DFT results

marcasite-type RuAs2 | HSE06 | computed direct band gap: 1.56 eV | computed band-gap energy (incl. SOC): 0.96 eV [observed: optical gap = 0.8 eV (powder, 295 K, approximate, diffuse reflectance)]